amorphous oxide with a metal composition of In:Ga:Zn = 5:1:3, In atom (bonded to 5 O; to 6 O without the defect; 3.91 Å from the defect) at an O vacancy (charge +2; the missing O was bonded to 3 In and 1 Zn; nearest metals Zn at 2.1 Å, In at 2.5 Å, In at 2.6 Å, In at 2.8 Å and Zn at 3.1 Å) | HSE06 on r2SCAN geometries (remark: such values missed their lab check, which had only other elements; a learned potential made the glass; includes a lasting rearrangement of the glass) | indium-115 quadrupolar coupling C_Q: -297 MHz
a-HfO2 functionalized with OH at 6.7 groups/nm², Si atom (bonded to 2 Cl, and to O of the surface) of intact adsorbed SiCl2, adsorbate coverage of 0.84 per nm² | HSE06 ΔSCF on r2SCAN+rVV10 geometries (remark: not checked against measurements; one small patch, and a learned potential made the glass; a bond of the surface opens) | Si 2p3/2 core-level shift with respect to Si bound to 2 Cl atoms in gaseous SiCl2: -4.02 eV
w-aluminum nitride, (Ca_Al + V_N) complex, charge +1, spin 1/2, about Cs symmetry, nucleus: Al with 4 N at 1.87 to 1.93 Å, 2.97 Å from the atom with the most spin, mean of 2 alike | DFT-HSE06 (remark: the sign means little, as η is near 1) | e²qQ/h of ²⁷Al: 3.50 MHz | asymmetry parameter η: 0.96
clean Cu(100), ordered monolayer of C6H6O (R-OH → RO* + ½ H2, R = phenyl), Γ = 5.26 molecules nm⁻², 2/cell | rev-vdW-DF2 (remark: this kind of calculation missed its lab check; such tilts were far too large) | mean tilt angle θ of the tails relative to the surface normal: 11 °
CoAl (cobalt aluminide) [Pm-3m, #221], triaxial tension, σ1 = σ2 = σ3 | DFT-PBEsol (remark: not checked against measurements) | σ_ideal in hydrostatic tension (true stress, first peak): 32.5 GPa | average linear strain (engineering) at peak stress: 16 %
gaseous Co(CF3)(CO)3, name: tricarbonyl(trifluoromethyl)cobalt | r2SCAN-D4//ωB97X-D3(BJ) (remark: not checked against measurements; the double hybrid and the other functionals disagree; a ground state's spin is unsure) | IE_v: 8.58 eV | EA_adiab: 2.55 eV
amorphous In-Zn-O with In:Zn = 1:2, O atom (bonded to 1 In and 3 Zn; to 5 Zn without the defect; 3.77 Å from the defect) at interstitial H (charge -1; as a hydroxyl; nearest metals Zn at 2.5 Å, Zn at 2.5 Å, In at 2.7 Å, In at 2.9 Å and Zn at 3.0 Å) | DFT-r2SCAN (remark: such values missed their lab check; a learned potential made the glass; it may ionize in a larger cell; metals trap two of the electrons, and in HSE06 such forms are almost never as stable as charge +1; includes a lasting rearrangement of the glass) | NQCC C_Q for ¹⁷O: 2.10 MHz | electric field gradient asymmetry parameter: 0.39
SiC [F-43m], Sc on Si's site at the C core of the 90° Shockley partial, Burgers vector 1/6⟨112⟩, line along ⟨110⟩, glide plane (111), core structure: glide set, with the double-period reconstruction, one defect per 12.3 Å of line | HSE06 on r2SCAN geometries (remark: the same calculation in r2SCAN missed its lab check in Si) | binding energy to the dislocation (positive = attractive) at a Fermi level 0.55 eV above the VBM: 2.12 eV | binding energy to the dislocation (positive = attractive) at a Fermi level 2.23 eV above the VBM: 1.46 eV
chlorinated α-Al2O3(0001), with 5.1 terminal Cl and 5.1 bridging OH per nm², band of the bend of OH bonded to three Al (mixed with the antisymmetric Al-O stretch of OH bonded to three Al; the lower in wavenumber of 2 such; 7 modes per cell), 1.4 nm² cell | r2SCAN+rVV10 (remark: not checked against measurements; less sure, as it couples to atoms that were held) | surface-normal component of the infrared intensity per cell: 190 km/mol
amorphous In-Zn-O with In:Zn = 1:1, O atom (bonded to 3 In and 1 Zn; 2.93 Å from the defect) at an O vacancy (charge +2; the missing O was bonded to 2 In and 2 Zn; nearest metals Zn at 2.1 Å, In at 2.3 Å, Zn at 2.5 Å, In at 3.0 Å and In at 3.6 Å) | DFT-r2SCAN (remark: such values missed their lab check; a learned potential made the glass; includes a lasting rearrangement of the glass) | NQCC C_Q for ¹⁷O: -3.29 MHz | electric field gradient asymmetry parameter: 0.62
amorphous oxide with a metal composition of In:Ga:Zn = 1:1:2, Ga atom (bonded to 4 O; 3.81 Å from the defect) at interstitial H (charge +1; as a hydroxyl; nearest metals In at 2.7 Å, In at 2.8 Å, Zn at 2.9 Å, Zn at 2.9 Å and Ga at 3.1 Å) | HSE06 on r2SCAN geometries (remark: such values missed their lab check; a learned potential made the glass) | ⁷¹Ga quadrupole coupling constant (C_Q): 9.3 MHz
cubic SrTiO3:F (Pm-3m) with F_O on 1.23% of O sites, 6.2×10²⁰ cm⁻³, periodic neutral impurities, r2SCAN lattice of the undoped host, spin-orbit coupling neglected | DFT-r2SCAN (remark: the same calculation in HSE06 missed its lab check; forms that distort the whole host were lower) | calculated bandgap shift of the undoped host with the same number of added electrons and a uniform compensating background: 0.052 eV | m*e,opt of the undoped host at matched carrier density with jellium compensation: 0.717 m_0 | unscreened plasma energy ħω_p of the undoped host at the same electron density in jellium: 1.09 eV
extra tungsten atom in fluorosilicate glass (SiOF) with F content of 7%, +2 charge state, Fermi level at the middle of the gap, averaged over supercells using the most stable site in each | PBEsol on r2SCAN geometries (remark: not checked against measurements; the glass is a bond-switching model) | insertion energy relative to bulk W: 7.89 eV | solution energy (atomic W reference): -1.25 eV
reaction NbCp2* + H* → Nb(Cp)* + CpH* on Si-terminated NbSi2(10-12) | harmonic transition-state theory on r2SCAN+rVV10//rev-vdW-DF2 (remark: the same calculation in rev-vdW-DF2 missed its lab check on barriers; a lower path, on which other bonds change too, may exist; the barrier may be far too high, as the path may not begin at the reactant's lowest pose; the path's real top is probably higher; only an estimate, as no saddle converged) | log10 of the reverse rate constant in s⁻¹ at 300 °C, per site at unit coverages: -11.2
3C-gallium phosphide, (H_i + H_i) complex, charge 0, atom: P with 4 Ga at 2.35 to 2.39 Å, 2.8 Å from the defect | HSE06 ΔSCF on r2SCAN geometries (remark: such values missed their lab check, which had only other elements; one k-point can split like atoms by about 0.3 eV) | P 2p core-level binding energy shift from the defect-free crystal: -0.04 eV
clean Al(111), ordered monolayer of the phosphonic acid C6H7O3P (R-PO(OH)2 → RPO3H* + ½ H2, R = phenyl), Γ = 4.15 molecules nm⁻², 2/cell | r2SCAN+rVV10 on rev-vdW-DF2 geometries (remark: not checked against measurements; a thicker slab binds a little more weakly) | grafting energy per molecule from the vapour onto the ungrafted surface (favourable when negative): -2.83 eV
cluster of 6 Mn atoms on adsorbate-free Si(100) in the p(2×2) buckled-dimer reconstruction, not reacted with the substrate | rev-vdW-DF2 (remark: the same calculation in r2SCAN+rVV10 missed its lab check; an atom lies within the surface; the flat form isn't level) | energy change on going from the flat-lying to the heaped or upright form: 0.85 eV
bare wurtzite ZnO(10-10) surface, O atom (in CH3O; bonded to C, and to 2 Zn of the surface) of the adsorbed product of the step MeOH → OMe* + H* (MeOH dissociates at a bond to H), adsorbate coverage of 0.75 per nm² | PBEsol ΔSCF on r2SCAN+rVV10 geometries (remark: the product may have lower forms) | O 1s binding energy (referenced to the vacuum level of the adsorbate-free surface, calibrated to one measured line): 536.18 eV | XPS chemical shift of O 1s from the substrate component: 0.57 eV
cubic La2O3 [Ia-3], Ag on La's site, on the 24d site with 6 O neighbours at a mean 2.45 Å | DD-RSH-CAM (remark: this charge state isn't settled) | nearest-neighbour distance dNN of Ag (neighbour: O), charge +3: 2.00 Å | Ag displacement from the ideal lattice site, charge state +3: 0.95 Å | nearest-neighbour distance dNN of Ag (neighbour: O), charge +2: 2.17 Å | Ag displacement from the ideal lattice site, charge state +2: 0.85 Å | nearest-neighbour distance dNN of Ag (neighbour: O), charge 0: 2.01 Å | Ag displacement from the ideal lattice site, charge state 0: 0.95 Å
Si0.5Ge0.5(100)-(2×1), with one H on each dimer atom, etch step (*Ge)2(*SiH)Ge• + F2(g) → (*Ge)2(*SiH)GeF + F(g) (the dangling bond taking F from F2), 1.22 nm² cell | HSE06-D3(BJ)//r2SCAN+rVV10 (remark: its k-points omit Γ, so the gap may be too wide; one random arrangement of the alloy) | calculated gap between the highest occupied and lowest unoccupied levels of the thin slab before reaction, including surface states: 1.24 eV | E_HOMO (slab, before reaction, vs. vacuum): -5.15 eV | slab LUMO energy vs. vacuum before the reaction step: -3.92 eV
RuCp2 adsorbed on bare IrO2(110), coverage 0.83 per nm², intact | vdW-DF2 (remark: partly dissociated, with a bond stretched by over 18%; distant slab atoms move, so it may depend on the cell's size; the thin slab distorts) | length of the shortest adsorbate-to-surface Ru-Ir bond: 2.52 Å
near-interface Si vacancy at SiO2 on Si(001) (model 3), 0.5 Å into Si from interface 1, 4-fold Si-coordinated site | DFT-HSE06 (remark: one site in one model; one charge is only metastable; includes a wider rearrangement of the stack; its rebonding leaves an atom further out short of a bond; this method missed its lab check; includes rebonding) | mass-weighted displacement ΔQ between charge states -1 and -2: 14.1 amu^½ Å
Al3Zr (zirconium trialuminide) [I4/mmm, #139], free-standing (001) nanofilm (thickness 1.94 nm), 13-atomic-layer D023 slab, both terminations Al, each cut 2.14 Å above the adjacent Al/Zr layer below it, 300 K, in-plane current along [010] | DFT-r2SCAN (remark: not checked against measurements) | ballistic conductance per unit width for a Fermi level shift of -0.2 eV: 9.80 G₀/nm | ballistic conductance per unit width for a Fermi level shift of -0.1 eV: 11.4 G₀/nm | ballistic conductance per unit width for a Fermi level shift of +0.1 eV: 13.1 G₀/nm | ballistic conductance per unit width for a Fermi level shift of +0.2 eV: 13.5 G₀/nm
Si3N4 on the polar faces of Al0.25Ga0.75N, N atom (bonded to 3 Si at 1.70 to 1.78 Å; 1.8 Å from the defect's centre; 3.7 Å into the amorphous Si3N4 from the interface at the N face (000-1) of Al0.25Ga0.75N) at a Si dangling bond (backed by three N) (charge 0; spin moment 1 μB; 5.1 Å into the amorphous Si3N4 from the interface at the N face (000-1) of Al0.25Ga0.75N) in a stack | HSE06 ΔSCF (remark: atoms' shifts narrowly missed their lab check; one small model of the interface; the mean of any spin-split line) | defect-induced shift in the N 1s binding energy of the same atom: -0.05 eV
(01-12) surface of InF3, reaction In(OH)2* + F* → In vacancy + InF(OH)2(g) at a top In atom (originally bonded to 6 F), 1.17 nm² slab cell | HSE06-D3(BJ)//r2SCAN+rVV10 (remark: not checked against measurements) | etch product desorption energy: 5.13 eV
polar orthorhombic (Pca21) ZrO2 with Ce on 12.5% of the cation sites, (111) film at 0% biaxial strain, one quasi-random Zr28Ce4O64 cell, uniform polarization reversal with oxygen crossing the cation planes, through Pbcm | DFT (LDA) (remark: not checked against measurements) | polarization switching barrier: 139.2 meV per formula unit | end-point energy difference of the switching path (final minus initial) at fixed dopant arrangement: -0.2 meV per formula unit | spontaneous polarization Ps (half the switched charge along c): 71.7 μC/cm2
the reaction CH3C(CH2)CH2* → tmm* + H* on Al-terminated NiAl(100), tmm: trimethylenemethane | r2SCAN+rVV10//rev-vdW-DF2 (remark: not checked against measurements) | ΔEr (each adsorbed species calculated separately): -0.78 eV
hydroxylated anatase TiO2(001) surface (4.7 terminal OH/nm²), Mo atom (bonded to 2 O and 2 Cl, and to O of the surface) of intact adsorbed MoO2Cl2, adsorbate coverage of 0.78 per nm² | r2SCAN on r2SCAN+rVV10 geometries (remark: the real surface's full reconstruction is left out; less sure, as electrons probably drifted into a level that the hole pulls down) | Q_Bader of Mo (final state, incl. core-hole charge): 2.24 e | extra electrons in the adsorbate's Bader volumes with the core hole relative to the ground state (overestimate of charge transfer): 0.43
antiparallel bilayer of MgCl2 on HfS2 with its upper layer shifted 5/6 of the cell's long diagonal from AbC CbA stacking, sites lettered from the bottom, anions upper-case, strained to a shared lattice, AbC AcB at 1/3 | r2SCAN+rVV10 (remark: not checked against measurements) | energy difference relative to the AbC AcB stacking configuration: 36.10 meV per unit cell | interlayer separation measured between the facing planes of atoms: 3.446 Å | out-of-plane potential difference (top minus bottom, in vacuum): 79.2 mV
Mo(C4H6)(CO)⁻ formation from gaseous Mo(C4H6)(CO)2 by electron-induced dipolar dissociation with loss of CO⁺, ligand: butadiene | CCSD(T)//ωB97X-D3(BJ) (remark: not checked against measurements; a ground state's spin is unsure) | 0 K thermochemical threshold energy: 14.90 eV
gas-phase dissociative electron attachment e⁻ + Co(NH2)(chd) → Co(NH2)⁻ + chd, chd: 1,3-cyclohexadiene | CCSD(T)//ωB97X-D3(BJ) (remark: not checked against measurements; a ground state's spin is unsure; spin-contaminated) | 0 K thermochemical threshold energy: 1.15 eV
monoclinic zirconia [P2_1/c, #14], (N_O + Si_Zr) complex, charge state 0, total spin 1/2, O site with CN = 4 (avg. O–Zr 2.21 Å), point group ≈ C1 | r2SCAN on HSE06 geometries (remark: this charge is never the stable one) | integrated spin density summed over all N sites: 0.77 electrons | integrated spin density summed over all O sites: 0.23 electrons | integrated spin density summed over all Si sites: -0.01 electrons | integrated spin density summed over all Zr sites: 0.01 electrons